First-principles data

At the r²SCAN+rVV10 level, GeH4 on H-terminated Si(110), all top-layer Si dangling bonds capped by H (molecularly adsorbed at 0.80 per nm²) shows a q_ads (Bader, net) of 0.00 e and an adsorption-induced vacuum level shift of -0.01 eV. At the transition-state theory on optB88-vdW//r²SCAN+rVV10 level, tricarbonyl(trimethylenemethane)ruthenium adsorbed on a full inhibitor layer of butanal (bound by butanal → C4H7O* + ½ H2; 5.6 per nm²), less one molecule per cell, on bare TiN(100) (1.78 nm² cell, gas at 10 Pa) (remark: not checked against measurements; with estimated vibrations) shows a common logarithm of the fraction of sites occupied by the intact molecule at equilibrium at 250 °C, disregarding reactions of -8.3. According to RPBE-D3//r²SCAN+rVV10, SbH3-adsorbed hydroxylated α-Al2O3 (0001) surface, 15.3 bridging OH groups/nm² (molecularly adsorbed at 0.73 per nm²) (remark: not checked against measurements) has an E_ads (negative for stable adsorption) of -0.43 eV. At the r²SCAN molecular dynamics level, a recoiling N atom in Si3N4 (β-Si3N4 structure, on a threefold axis, bonded to 3 Si, 182-atom cell at 0 K, kicked about 3° off the line of one of its bonds, away from that neighbour, 58° from pointing at a bonded neighbour, 92° from the c axis, on a line that passes 1.2 Å from the N atom 2.5 Å ahead, one trajectory after a recoil of 17.2 eV) shows a distance between the recoiling atom and its original site 2.98 fs into the recoil of 0.45 angstrom, a distance between the recoiling atom and its original site 3.78 fs into the recoil of 0.56 angstrom, a distance between the recoiling atom and its original site 5.46 fs into the recoil of 0.78 angstrom, a distance between the recoiling atom and its original site 8.29 fs into the recoil of 1.11 angstrom, a distance between the recoiling atom and its original site 11.5 fs into the recoil of 1.43 angstrom and a distance between the recoiling atom and its original site 17.7 fs into the recoil of 1.97 angstrom. According to HSE, interstitial tungsten (W_i) in baddeleyite (ZrO2) (each chemical potential set to the energy per atom of the pure element) (remark: a lower state may be missing; a hybrid suits this metal reservoir poorly; not checked against measurements) has a formation energy with the Fermi level at midgap of 3.32 eV, a favoured charge state with the Fermi energy at the middle of the band gap of 3 e, an E_form at the VBM (q = +5) of -9.14 eV, an E_form at the VBM (q = +4) of -6.95 eV, an E_form at the VBM (q = +3) of -4.58 eV and an E_form at the VBM (q = +2) of -1.37 eV. According to r²SCAN, an O atom (bonded to 4 Zn; 3.86 Å from the defect) at interstitial H (charge -1; as a hydroxyl; nearest metals Zn at 2.3 Å, Zn at 2.4 Å, Zn at 2.4 Å, Zn at 2.5 Å and In at 2.8 Å) in amorphous ternary oxide containing indium and zinc in a mole ratio of 1 to 5 (remark: such values missed their lab check; a learned potential made the glass; it may ionize in a larger cell; metals trap two of the electrons, and in HSE06 such forms are almost never as stable as charge +1) has a C_Q (e²qQ/h) of ¹⁷O of 2.52 MHz and an EFG asymmetry parameter η of 0.88. At the CCSD(T)//ωB97X-D3(BJ) level, the formation of the RuCl3⁺/OH⁻ ion pair in electron collisions with free RuCl3(OH) molecules (remark: not checked against measurements; some of this molecule's thresholds have a large triples correction) shows a thermochemical threshold at 0 K of 10.39 eV. According to transition-state theory on ωB97M-V//PBE0-D3(BJ), the gas-phase reaction SiCl3(NEt2) → SiCl3(NHEt) + C2H4 (remark: not checked against measurements) has a log10[k∞(200 °C)/s⁻¹] of -20.7, a log10[k∞(300 °C)/s⁻¹] of -14.7 and a log10[k∞(400 °C)/s⁻¹] of -10.4. According to RPBE + transition-state theory with r²SCAN vibrations, the Pd vacancy defect on the Fe2P-type Pd2Si(11-21) surface terminated by both Pd and Si atoms (lowest-energy surface reconstruction found within the (1×1) cell) (remark: the same calculation in r2SCAN missed its lab check on pure metals' adatoms; the vibrations may not be converged with the k-points; the crystal distorts easily, so it may depend on the cell; may be far off, as the crystal is nearly unstable; the path runs obliquely to this direction) has a log10 of the defect diffusion coefficient in cm²/s at 300 °C perpendicular to [11-2] of -10.5, a log10 [δ_sD_s (cm³/s)] across [11-2], 100 °C, stoichiometric compound of -30.2, a log10 [δ_sD_s (cm³/s)] across [11-2], 300 °C, stoichiometric compound of -23.2 and a log10 [δ_sD_s (cm³/s)] across [11-2], 400 °C, stoichiometric compound of -21.3. At the rev-vdW-DF2 level, SiHCl2 on the Si-terminated C49-TiSi2(021) surface (a < c < b) (remark: this method missed its lab check) shows a formation energy (gas-phase references: HCl, SiH4, H2) of -2.53 eV. According to r²SCAN+rVV10//rev-vdW-DF2, the reaction Mo((CH3)3CN)2(NH)* → Mo((CH3)3CN)2N* + H* on Mo/N-terminated β-Mo2N(001) (remark: the same calculation in rev-vdW-DF2 missed its lab check; the program warned about an electronic state) has an E_a from the adsorbed reactant of 1.22 eV. According to HSE, titanium replacing carbon (Ti_C) in 4H-SiC [P63mc] (lattice site of multiplicity 2 and Wyckoff letter b, bonded to 4 Si, bond lengths averaging 1.88 Å) (remark: less sure for a partly filled d or f shell; a charge may not be stable; the host's gap may be too narrow; this method missed its lab check) has a (+3/+2) CTL above the VBM of 0.16 eV and a (+3/+2) CTL below the CBM of 2.98 eV. At the RPBE on rescaled rev-vdW-DF2 geometries level, Si_Al in NiAl(100) (Al-terminated, top-plane site) (remark: the same calculation in rev-vdW-DF2 missed its lab check on pure metals) shows an E_segr from a like site at 5.7 Å depth to this site (negative if exothermic) of -0.10 eV. According to harmonic transition-state theory on r²SCAN+rVV10//rev-vdW-DF2, SiF2N(CH3)2* → SiFN(CH3)2* + F* on the Si-terminated NiSi2(111) surface (remark: the same calculation in rev-vdW-DF2 missed its lab check on barriers) has a log10 of the forward rate coefficient in s⁻¹ at 200 °C of 5.1, a log10 of the forward rate coefficient in s⁻¹ at 300 °C of 6.5, a log10 of the forward rate coefficient in s⁻¹ at 400 °C of 7.4 and a log10 of the backward rate constant in site⁻¹ s⁻¹ at 300 °C and unit coverages of 5.7. According to HSE06 on r²SCAN geometries, an In atom (neighbours O at 2.11, 2.12, 2.13, 2.25 and 2.25 Å; nearest metal Ga at 3.25 Å; 4.98 Å from the defect) at an O vacancy (charge +1; the missing O was bonded to 4 Zn; nearest metals Zn at 1.9 Å, Zn at 1.9 Å, Zn at 2.7 Å, Zn at 2.7 Å and Zn at 3.4 Å) in non-crystalline In–Ga–Zn oxide with [In]:[Ga]:[Zn] = 1:1:4 (remark: a learned potential made the glass; it may ionize in a larger cell; this form is never the stable one in HSE06) has a N_s↑ − N_s↓ in the atom's PAW sphere of 0.003 electrons, a p-orbital spin population in the atom's PAW sphere of 0.002 electrons and an atomic d spin population ρ_d within the PAW radius of 0.000 electrons. At the RPBE level, Ir(111) with Ru in a quarter of its top layer (remark: the added element's arrangement is assumed) shows a workfunction of 5.2 eV. According to harmonic transition-state theory on RPBE//rev-vdW-DF2, CH3C(CH)N* → CH3C(C)N* + H* on Co(0001) has a log10 of the forward rate coefficient in s⁻¹ at 200 °C of 6.2, a log10 of the forward rate coefficient in s⁻¹ at 300 °C of 7.4, a log10 of the forward rate coefficient in s⁻¹ at 400 °C of 8.3 and a log10 of the backward rate constant in site⁻¹ s⁻¹ at 300 °C and unit coverages of 7.9. According to r²SCAN+rVV10, a C atom (bonded to 3 H and Pt; 6.3 Å above the adsorbate-free surface's top heavy atom) of intact adsorbed Pt(MeCp)Me3 on clean CoSi2(111) surface with Si–Co–Si trilayer termination (at a coverage of 0.91/nm²) has a C–H bond length of 1.09 angstrom and a C–Pt bond length of 2.05 angstrom. According to HSE06 on r²SCAN geometries, an O atom (bonded to 2 In and 2 Zn; 3.75 Å from the defect) at interstitial H (charge +1; as a hydroxyl; nearest metals In at 2.6 Å, In at 2.7 Å, In at 2.8 Å, Ga at 2.8 Å and Zn at 2.9 Å) in a-InGaZnO4 (cooling rate 270 K/ps) (remark: such values missed their lab check; a learned potential made the glass; includes a lasting rearrangement of the glass) has a C_Q (e²qQ/h) of ¹⁷O of 4.30 MHz. At the GGA-PBEsol level, Cr-substituted wurtzite AlN (4.17% cation-site substitution) (zero pressure, one Al46Cr2N48 SQS) (remark: not checked against measurements) shows a lattice parameter a of 3.122 angstrom and a unit-cell parameter c of 4.975 angstrom. According to r²SCAN-D4/SMD//B3LYP-D4 with no outer waters, the aqueous conversion of [Mn(NO3)(OH)(H2O)4] (octahedral, sextet, ligand bound by 1 O) to [Mn(NO3)(OH)(H2O)3] (octahedral, sextet, ligand bound by 2 O) (balanced by liquid water; ligand, in any protonation state: nitrate) (remark: not checked against measurements) has a standard Gibbs free energy change at 25 °C of -2.8 kJ mol⁻¹. At the rev-vdW-DF2 level, a layer of CH3O adsorbed on the molybdenum/silicon-terminated (110) face of tetragonal-phase MoSi2 (surface cell area 1.25 nm²) shows a WF at 5.6 per nm² of 3.58 eV, a layer-averaged Bader charge of the adsorbates at a surface density of 5.6 nm⁻² of -0.68 e, a WF at 6.4 per nm² of 3.63 eV, a layer-averaged Bader charge of the adsorbates at a surface density of 6.4 nm⁻² of -0.66 e, a WF at 7.2 per nm² of 3.51 eV and a layer-averaged Bader charge of the adsorbates at a surface density of 7.2 nm⁻² of -0.68 e. At the r²SCAN-D4/SMD//B3LYP-D4 with no outer waters level, the aqueous equilibrium [Bi(H2O)8]³⁺ + C6H4N3⁻ ⇌ [Bi(C6H5N3)(OH)(H2O)6]²⁺ + H2O (ligand, in any protonation state: benzotriazole) (remark: the same calculation in ωB97M-V/SMD missed its lab check; the method's mean absolute error on like measurements is 8.8 log units) shows a log K for binding at 25 °C of 9.1. At the r²SCAN+rVV10 level, ZrCp(NMe2)3 adsorbed on bare Ti(0001) (coverage 0.84 per nm², intact) (remark: the slab's magnetism is unchecked; the slab's magnetism is probably much exaggerated; at best metastable, as a reacted form is lower in r2SCAN+rVV10) shows an adsorbate-induced work-function shift, Δφ of -0.93 eV and an unsigned net spin moment of the adsorbate by Hirshfeld population analysis of 0.31 μ_B. At the r²SCAN+rVV10//rev-vdW-DF2 level, the conversion of Ta(CH3C(CH2)(CH3)N) to Ta plus CH3C(CH2)(CH3)N (all adsorbed) on an Al3Ta(110) slab terminated by Al atoms (remark: the same calculation in rev-vdW-DF2 missed its lab check; the surface itself rearranges) shows an E_a from the adsorbed reactant of 2.25 eV. According to r²SCAN+rVV10, the reaction O-[C3H9Si]* + HfCp2Me2 → O-Hf(C5H5)2Me* + [C3H9Si]Me (HfCp2Me2 = bis(cyclopentadienyl)dimethylhafnium) at a full inhibitor layer of (dimethylamino)trimethylsilane (bound by SiMe3(NMe2) + H* → SiC3H9* + C2H7N; 2.8 per nm²), less one molecule per cell, on amorphous SiO2 with 4.1 OH per 100 Å² of surface (1.45 nm² supercell) (remark: not checked against measurements; one patch of a glass that a learned potential made; the separated products may be too high; the slab has a lower form) has a ΔE_rxn (separated reactants → separated products) of -0.74 eV. According to r²SCAN, wurtzite Al0.75Sc0.25N with In on 8.33% of the cation sites (stress-free, one quasi-random Al32Sc12In4N48 cell, single domain) (remark: not checked against measurements) has an elastic stiffness constant C11 of 313 GPa, an elastic stiffness constant C12 of 141 GPa, an elastic stiffness constant C13 of 123 GPa, an elastic stiffness constant C33 of 252 GPa and an elastic stiffness constant C44 of 97 GPa. At the ωB97X-D3(BJ) level, the transition state for MoCl5 + C6H5OH → Mo(OC6H5)Cl4 + HCl in the gas phase (doublet path; second reactant: a molecular model of a phenolic hydroxyl; surface modeled: an oxidised carbon mask, or a resist) shows a length of the Mo-Cl bond being cleaved of 2.65 angstrom, a Mayer bond order (MBO) of the Mo–Cl bond being broken of 0.55, a length of the H-O bond being cleaved of 1.33 angstrom, a Mayer bond order (MBO) of the H–O bond being broken of 0.27, a length of the developing molybdenum–oxygen bond of 2.00 angstrom and a Mayer bond order of the developing molybdenum–oxygen bond of 0.66. According to RPBE on r²SCAN geometries, the midpoint of the slip by 1/6[11-2] on (111) in a random fcc Au0.917Sn0.083 alloy (without segregation) (remark: not checked against measurements) has an E_GSF of 36.9 mJ/m². At the PBEsol ΔSCF on r²SCAN+rVV10 geometries level, a Si atom (in H3NSi3; bonded to H and N, and to 3 Ru of the surface) of reacted trisilylamine (split into H6NSi3 (on Ru) and 3 × H (on Ru)) on clean Ru(0001) surface (at a coverage of 0.99/nm²) (remark: not checked against measurements; other products may be lower) shows a Si 2p3/2 binding energy plus the adsorbate-free surface's work function, minus the 2p3/2 binding energy of Si bonded to 3 H and N in gaseous SiH3(NSi2H6) of -1.89 eV. According to HSE, Al-doped polar orthorhombic (Pca2_1) Hf0.5Zr0.5O2 with Al on 6.25% of cation sites, compensating vacancies on 1.56% and uncompensated vacancies on 3.12% of the O sites (fully relaxed, one Hf15Zr15Al2O61 special quasirandom structure (SQS), single-domain, x_1 along the long axis and x_3 along P, with P referenced to fluorite) (remark: not checked against measurements) has a piezoelectric stress coefficient e33 of -1.36 C/m2, a piezoelectric stress coefficient e31 of -2.02 C/m2, a piezoelectric stress coefficient e32 of -1.23 C/m2, a piezoelectric stress coefficient e15 of -0.33 C/m2 and a piezoelectric stress coefficient e24 of 0.83 C/m2. At the LAK + Boltzmann transport with a constant mean free path level, eta-TiNi3 (DFT-r2SCAN optimised crystal structure) (remark: the same calculation in r2SCAN missed its lab check; a component's sign depends on the scattering that is assumed) shows an ordinary Hall coefficient for B ∥ a and ω_cτ ≪ 1 at 295 K (R_H < 0 for electrons) of -8.41 ×10⁻¹⁰ m³/C, a low-field ordinary Hall coefficient R_H at 295 K for B ∥ c of 36.0 ×10⁻¹⁰ m³/C and a directional mean of the ordinary Hall coefficient for ω_cτ ≪ 1 at 295 K (R_H < 0 for electrons) of 6.38 ×10⁻¹⁰ m³/C.